First-principles data

With r2SCAN meta-GGA, we obtain for Hf4Zr2GaBi2 (space group Amm2) a mean atomic volume of 22.2 Å3/atom. Calculations on Zr2AgAl (space group I4/mmm) with GGA-PBEsol yield a mean atomic volume of 19.0 Å3/atom. Calculations on ScHCl (space group R-3m) with rVV10 yield a mean atomic volume of 15.5 Å3/atom. With PET-OMAD-S (machine-learned potential), we obtain for AuAsTe (space group C2/m) a mean atomic volume of 24.6 Å3/atom. Calculations on Pt3Cu (space group R-3m) with PET-OMat-S (machine-learned potential) yield a mean atomic volume of 14.8 Å3/atom. With r2SCAN meta-GGA, we obtain for Sc4AsTe4 (space group C2/m) a mean atomic volume of 26.6 Å3/atom. With r2SCAN meta-GGA, we obtain for Ta4CoSi (space group I422) a mean atomic volume of 15.7 Å3/atom. With r2SCAN-L, we obtain for SnGeCSi5 (space group P222) a mean atomic volume of 19.0 Å3/atom. With r2SCAN meta-GGA, we obtain for Ta4Pt4Al3In (space group P-43m) a mean atomic volume of 18.8 Å3/atom. Calculations on Ta2CSeTe (space group P3m1) with r2SCAN+D3(BJ) yield a mean atomic volume of 18.3 Å3/atom. With GGA-PBEsol, we obtain for Cd4ZnHgSe5Te (space group Cm) a mean atomic volume of 28.3 Å3/atom. With SevenNet-l3i5 (machine-learned potential), we obtain for In3GaAl2N4P2 (space group C2) a mean atomic volume of 16.3 Å3/atom. Calculations on La3CeCu2O8 (space group Amm2) with MACE-MPA-0 (machine-learned potential) yield a mean atomic volume of 14.2 Å3/atom. With r2SCAN meta-GGA, we obtain for La2Co2GeSi (space group P4mm) a mean atomic volume of 20.4 Å3/atom. Calculations on LaCu2GaSn (space group P4/nmm) with SevenNet-0 (machine-learned potential) yield a mean atomic volume of 20.1 Å3/atom. With r2SCAN meta-GGA, we obtain for Ti4MoIr5 (space group P4/mmm) a mean atomic volume of 14.8 Å3/atom. With r2SCAN+SOC, we obtain for In2AlGa3P4As2 (space group C2) a mean atomic volume of 22.8 Å3/atom. Calculations on Ti5TaSb2 (space group P-4m2) with PET-MAD-S 1.6 (machine-learned potential) yield a mean atomic volume of 17.7 Å3/atom. Calculations on V2N (space group P42/mnm) with PET-OMAD-S (machine-learned potential) yield a mean atomic volume of 10.3 Å3/atom. Calculations on Rh3Mg2In (space group P4/mmm) with GGA-PBEsol yield a mean atomic volume of 15.2 Å3/atom. Calculations on Ta3NbS8 (space group R3m) with r2SCAN+D3(BJ) yield a mean atomic volume of 19.5 Å3/atom. Calculations on Zr4NiGa (space group P4/mcc) with PET-OMat-S (machine-learned potential) yield a mean atomic volume of 19.4 Å3/atom. With EAM (force field), we obtain for Fe3Mo3Co (space group I4mm) a mean atomic volume of 13.4 Å3/atom. With EAM (force field), we obtain for Pt4NiCo5 (space group Cmmm) a mean atomic volume of 12.4 Å3/atom.